Computed values

Formula, Symmetry, Method, Result
Y6Ni16Si7, Fm-3m, r²SCAN, magnetic moment 0.00 Bohr magnetons per atom
tetragonal Ge₃Se₅F₂, "I4̄, tetragonal", HSE06+D3, calculated minimum direct energy gap 2.41 eV; calculated band gap with SOC 2.27 eV; crystal density 4.60 g/cm³; signed distance to the hull of all other phases (positive above) 13 meV atom⁻¹
tetragonal Ac₅Ni₆Rh₄B₁₀C₅, "I4̄m2, tetragonal", r²SCAN, E_f -0.47 eV atom⁻¹
MgTi8O6, P2/m, r²SCAN, volume per atom 12.1 Å³/atom